DFT results

r2SCAN+D4 run on Lu2Te3 (Fddd) finished: magnetization M = 0.0 μ_B/atom